Computed values

Within PBEsol, a Hf_Y center in MgYScAl (F-43m) (1/8 substitution) is found to have a N(E) within ~0.4 eV of EF of 0.652 states/eV per atom.